Formula & Case & Theory & Remark & Result \\
\hline
Al(N(CH3)2)2(Me-amd) adsorbate on the (Al,Sc)-terminated Al3Sc(111) slab & Me-amd: N,N'-dimethylacetamidinate & detailed balance with unit sticking on rev-vdW-DF2 & this method missed its lab check on binding energies & log10 k_des(200 °C) in s⁻¹ 2.3 \\
SiFI3* on Si-terminated ZrSi2(021) (c < a < b) & - & detailed balance with unit sticking on optB88-vdW//rev-vdW-DF2 & the same calculation in rev-vdW-DF2 missed its lab check on binding energies; some starts fell apart, so it may be short-lived & log10 k_des(200 °C) in s⁻¹ 7.8; log10 k_des(300 °C) in s⁻¹ 9.3; log10 k_des(400 °C) in s⁻¹ 10.4 \\
Al(C2H5)2I adsorbed on the Al-terminated θ-CuAl2(001) surface & - & detailed balance with unit sticking on optB88-vdW//rev-vdW-DF2 & the same calculation in rev-vdW-DF2 missed its lab check on binding energies & log10 k_des(200 °C) in s⁻¹ 0.5 \\
SiH3Cl–ScSi(010) adsorption system (scandium/silicon surface termination, Miller indices in the c < a < b setting) & - & detailed balance with unit sticking on rev-vdW-DF2 & this method missed its lab check on binding energies; some starts fell apart, so it may be short-lived & log10 k_des(200 °C) in s⁻¹ 2.7; log10 k_des(300 °C) in s⁻¹ 5.1; log10 k_des(400 °C) in s⁻¹ 6.7 \\